Calculated properties

1. HfO<sub>8</sub>Ti<sub>2</sub>Zr (P422): DFT (PBEsol) (remark: doubtful: the cell and its end members may not have kept one structure) energy of mixing from Hf3ZrO8 and Ti3ZrO8 in the P-42m structure -43.93 meV/atom